DFT results

Q: What does optB88-vdW give for SrAs [Immm, No. 71]?
A: The average volume per atom is 33.0 Å3/atom.